DFT results

Q: What does HSE06 give for Sr$_{2}$Pt$_{3}$LiSb$_{4}$ (P-4m2, no. 115)?
A: The formation energy is -0.91 eV per atom.

Q: What does LDA give for C$_{16}$H$_{12}$O$_{2}$Se$_{9}$ (P-1, no. 2) (using the C$_{16}$H$_{12}$O$_{2}$S$_{9}$ cell parameters)?
A: The hole mass (harmonic mean over directions) is 1.646 m_e.

Q: What does r2SCAN give for Sc$_{2}$Fe$_{4}$SiGeC$_{2}$ (Amm2, no. 38)?
A: The theoretical band gap is 0.00 eV.

Task: estimate the r2SCAN result for FeIr$_{3}$ (I4/mmm, no. 139).
Answer: volume 13.8 Å³ per atom

Q: What does MS-PBEl give for AgCuIn (I4/mmm, no. 139)?
A: The formation energy is 0.06 eV per atom.

Task: estimate the rVV10 result for MnIrCoAl (P4/nmm, no. 129) (under uniaxial strain of +1.6% in the [001] direction).
Answer: net magnetic moment 1.06 μB per atom

Q: What does SevenNet-l3i5 (machine-learned potential) give for LiAg$_{4}$ (Immm, no. 71)?
A: The volume is 17.5 Å³ per atom.

Q: What does r2SCAN give for Mg$_{2}$AuAlTe$_{4}$ (I-42m, no. 121) (using the Mg$_{2}$AgAlTe$_{4}$ cell parameters)?
A: The elastic constant C33 is 55.20 GPa, the elastic constant C44 is 21.44 GPa, the Poisson's ratio (Hill average) is 0.330, the longitudinal speed of sound in a polycrystal is 3.572 km/s, the transverse speed of sound in a polycrystal is 1.800 km/s and the elastic Debye temperature is 188.9 K.